First-principles data

With RPBE + Boltzmann transport with electron-phonon scattering, we obtain for B2 Mg0.5Hg0.5 (remark: the same calculation in r2SCAN missed its lab check on Hall coefficients for a constant mean free path; may not be converged; the functionals disagree on the Hall coefficient's sign; the phonons aren't converged) an ordinary weak-field Hall coefficient at 295 K (negative if electron-like) of -0.095 ×10⁻¹⁰ m³/C and a phonon-limited Hall mobility at 295 K of 1.4 cm²/(V s).
Calculations on a full inhibitor layer of butanal (bound by butanal → C4H7O* + ½ H2) on clean (111) facet of Pt (inhibitor coverage 5.4 nm⁻² (molecules), 1.67 nm² cell) with r²SCAN+rVV10 yield a work function of 4.07 eV.
With r²SCAN with HSE06 band edges, we obtain for a zinc substitutional on tantalum (ZnTa) in B-tantala (remark: a lower state may be missing; the carriers may be the host's own; a charge may not be stable) a highest stable charge of 3 e.
Calculations on an O atom (of a hydroxyl; neighbours Zn at 1.94 Å (which has 5 O), In at 2.11 Å (5 O); H at 1.017 Å; 1.02 Å from the defect) at interstitial H (charge +1; as a hydroxyl; nearest metals Zn at 2.3 Å, In at 2.4 Å, Ga at 2.5 Å, Zn at 2.7 Å and In at 3.0 Å) in amorphous In-Ga-Zn oxide (In:Ga:Zn = 4:2:3) with DFT (r2SCAN) (remark: such values missed their lab check; a learned potential made the glass; includes a lasting rearrangement of the glass) yield a quadrupole coupling C_Q of ¹⁷O of 4.42 MHz and a field-gradient asymmetry η of 0.19.
Calculations on the reaction O-H* + Mo(C6H6)2 → O-Mo(C6H6)(C6H6·H)* at a full inhibitor layer of bis(dimethylamino)dimethylsilane (bound by SiMe2(NMe2)2 + H* → SiC4H12N* + C2H7N; 2.1 per nm²) on amorphous SiO2 with 4.1 OH/nm² (cell footprint 1.45 nm²) with ωB97M-V//r²SCAN+rVV10 (remark: not checked against measurements; a structure isn't fully relaxed; one patch of a glass that a learned potential made; the slab has a lower form) yield a transition-state energy (relative to the separated reactants) of 1.90 eV, a shift of the transition-state energy by the inhibitor (inhibited less uninhibited surface, each at its best site) of 1.83 eV and a reaction energy (from the separated reactants to the adsorbed products) of 0.92 eV.
With RPBE on rescaled r²SCAN geometries, we obtain for a freestanding [001]-oriented nanowire, 0.95 nm in diameter, of titanium aluminide (TiAl) (space group P4/mmm) (indices of the four-atom cell, 18 atoms per repeat, as Al9Ti9, in a competing spin state with moments of up to 1.05 μB that sum to 3.91 μB) (remark: not checked against measurements; another spin state competes) a ballistic conductance per cross-sectional area (300 K, current along the wire) of 0.371 ×10¹⁵ S/m².
Calculations on sphalerite-type AlN with Mg and Hf occupying 16.7% and 16.7% of the cation sublattice, respectively (zero pressure, one Al32Mg8Hf8N48 SQS) with r²SCAN+rVV10 yield an effective coordination number of N of 3.8 and a mean bond length of N of 1.943 Å.
With hybrid DFT (HSE06), we obtain for fluorine in an interstitial position (F_i) in A-lanthana a distance from the F atom to its nearest neighbour, O (charge -1) of 2.57 Å.
Calculations on the reaction HCl* → Cl* + H* on Si-terminated Mo5Si3(110) with harmonic transition-state theory on rev-vdW-DF2 (remark: this method missed its lab check on barriers) yield a log10 of the forward rate constant in s⁻¹ (200 °C) of 11.5, a log10 of the forward rate constant in s⁻¹ (300 °C) of 11.6, a log10 of the forward rate constant in s⁻¹ (400 °C) of 11.6, a log10 of the backward rate constant in s⁻¹ (300 °C, per site at unit coverages) of -3.3 and a log10 of the reaction probability per collision from the gas (300 °C) of -0.6.
Calculations on Ti at the Cu/TaN coincidence phase boundary, (111) plane of Cu against the Ta-terminated (0001) plane of WC-type TaN (substitutional on Cu (1.1 Å from the interface plane, one solute per 0.66 nm²), 4:3 commensurate cells, misorientation 30°, TaN strains -0.6% and -0.6%) with DFT (r2SCAN) (remark: not checked against measurements; an idealized interface, with no sites tried inside the TaN) yield a segregation energy from a substitutional site in bulk Cu (negative if bound) of 0.02 eV.
With hybrid DFT (HSE06), we obtain for Mg on Zn's site next to a vacancy of Zn in wurtzite ZnO (space group P63mc) (charge +1, spin 3/2, about Cs symmetry, nucleus: O with 3 Zn at 2.01 to 2.02 Å, 3.63 Å from the atom with the most spin) an isotropic ¹⁷O hyperfine coupling a of -17.8 MHz, an axial ¹⁷O hyperfine coupling b (A∥ = a + 2b) of -41.1 MHz, a quadrupole coupling eQVzz/h of ¹⁷O of -13.1 MHz, a field-gradient asymmetry η of 0.00, a net spin on the atom (in its Voronoi cell) of 0.842 electrons and a net s spin on the atom (in its PAW sphere) of 0.013 electrons.
Calculations on substitutional Ru on the Zr site in amorphous Ru50Zr50 (unweighted average over sites) with PBEsol on r²SCAN geometries (remark: the same calculation in r2SCAN missed its lab check; a learned potential made the glass; only 1 site gave a value; sites were chosen for an easy hop of the host's atom) yield an activation energy of the vacancy hop relative to Zr's own (barrier difference less binding) of 0.51 eV.